compound, system, theory, remark, C_Q(¹¹⁵In) [MHz]
InGaZnO4 quenched into the amorphous state at 270 K ps⁻¹, "In atom (bonded to 6 O at 2.07 to 2.42 Å), defect-free, quenched sample 3", HSE06 on r²SCAN geometries, "such values missed their lab check, which had only other elements; a learned potential made the glass", 238